DFT results

formula	space group	system	theory	remark	mean density of states in a window of roughly ±0.4 eV centred on E<sub>F</sub> [states/eV per atom]
Hf4C3N	R-3m	S substituting for C (site 2 of 2), 1 in 12	DFT-r2SCAN	-	0.194
Ti2TaHfSi4	Pmmm	-	AM05	-	0.542
Pd<sub>3</sub>TaTi<sub>2</sub>Si<sub>3</sub>	Amm2	-	LAK	-	0.493
ordered TiSi<sub>0.5</sub>Ge<sub>1.5</sub>	P2/c	-	DFT-PBE	-	0.368
ordered Mg<sub>0.5</sub>Cd<sub>0.5</sub>	Pmma	Al replacing Cd, 1 out of 16	DFT-PBE	doubtful	0.305
CoSi<sub>2</sub>	I4/mmm	Al replacing Si, -0.8% (001) epitaxial strain, dopant fraction 1/16	DFT-PBEsol	-	0.390
Mo4Ge5Si3	Pm	-	rSCAN	-	0.107
WNbS<sub>3</sub>Te	P3m1	As replacing S (site 2 of 3), 1 out of 12	PBE+D3(BJ)	doubtful	0.498